| formula | space group | case | functional | magnitude of ΔV per incorporated F atom [Å3] |
|---|---|---|---|---|
| orthorhombic Ca3HgN | Cmcm | element: F | r²SCAN | 9.7 |
| orthorhombic Ho3HgN | Cmcm | - | r²SCAN | 7.0 |
| tetragonal YZrSb | I4/mmm | element: F | r2SCAN+rVV10 | 5.7 |
| tetragonal BaSrBi | I4/mmm | element: F | r²SCAN | 6.0 |